First-principles data

Q: What does HSE give for a (11-20)-oriented surface of CoPtNi3 [R3m, rhombohedral] (6.4 Å film)?
A: The net spin moment is 1.0 Bohr magnetons per atom.